{"formula": "amorphous Ga-Zn mixed oxide with a molar Ga-to-Zn ratio of 5:1", "case": "O atom (bonded to 2 Ga and 1 Zn; 2.74 Å from the defect) at interstitial H (charge +1; as a hydroxyl; nearest metals Ga at 2.4 Å, Ga at 2.4 Å, Ga at 2.4 Å, Ga at 2.5 Å and Ga at 2.9 Å)", "xc": "LAK on r2SCAN geometries", "remark": "such values missed their lab check; a learned potential made the glass", "oxygen-17 quadrupolar coupling C_Q [MHz]": 3.52}
{"formula": "a shorted capacitor of polar (Pca21) Hf0.5Zr0.5O2 (001) between Ti-ended TiN(111) electrodes", "case": "8 cation planes thick, ordered alloy, rock-salt TiN strained to fit the film, abrupt single-domain model, polarization counted from cubic fluorite, with 1/2 O removed and 1/2 N added for each outermost cation at its top interface, at the bottom electrode", "xc": "PBEsol with a finer k-mesh on r2SCAN+rVV10 geometries", "remark": "the same calculation in r2SCAN+rVV10 missed its lab check; includes any change in the interface's bonding", "ΔΦB for electrons (P away from electrode − P toward electrode) [eV]": 0.50}